{"formula": "NbCo3", "sg": "Pm-3m", "case": "on the lattice of NbRu3", "xc": "GGA-PBE", "average distance from each atom to its closest neighbor [Å]": 2.753, "mean bond length between the Co site and its 12 nearest neighbours [Å]": 2.753}
{"formula": "SrCoB3O7", "sg": "Cmme", "xc": "PBE+U", "volume per atom [Å^3/atom]": 9.4}
{"formula": "HfMnAl", "sg": "Amm2", "xc": "GGA-PBE", "a [Å]": 8.355, "lattice parameter b [Å]": 5.186, "unit-cell parameter c [Å]": 8.831}
{"formula": "MnFe4", "sg": "I4/mmm, #139", "xc": "GGA-PBE", "remark": "doubtful", "net magnetization [μ_B/atom]": 1.34}
{"formula": "MgAg2", "sg": "Cmcm, #63", "xc": "EAM (force field)", "relative energy vs. the C2/m polymorph [meV/atom]": 7.68}
{"formula": "AuCuSn2", "sg": "P3m1, #156", "case": "uniaxially strained by +2% along [0001]", "xc": "PET-OMat-S (machine-learned potential)", "volume per atom [Å^3/atom]": 21.7}
{"formula": "In3B4As3Sb4", "sg": "R3m, #160", "xc": "GGA-PBE", "DOS within ~0.4 eV of E_F [states/eV per atom]": 0.163}
{"formula": "Heusler LuCu2In", "sg": "Fm-3m, #225", "xc": "PBE+D3(BJ)", "DOS within ~0.2 eV of E_F [states/eV per atom]": 0.329, "mean Fermi velocity ⟨v_F⟩ [10⁵ m/s]": 7.237}
{"formula": "Ag2CoIn3Sn2", "sg": "Pm, #6", "xc": "GGA-PBE", "formation enthalpy [eV atom⁻¹]": 0.09}
{"formula": "PdAu", "sg": "R-3m, #166", "case": "-0.5% isotropic strain within the (0001) plane", "xc": "PET-OMAD-S (machine-learned potential)", "volume per atom [Å^3/atom]": 15.6}
{"formula": "Ti4GaAl3", "sg": "Cmmm, #65", "xc": "revTPSS", "remark": "doubtful: it includes the strain energy of another functional's geometry", "formation enthalpy [eV atom⁻¹]": -0.46}
{"formula": "RuNbO4", "sg": "Cmmm, #65", "xc": "r2SCAN+rVV10", "DOS within ~0.2 eV of E_F [states/eV per atom]": 0.376, "electron spin polarization in an energy window around E_F [%]": -68.70, "largest single-site spin moment (m_max) [Bohr magnetons]": 1.020}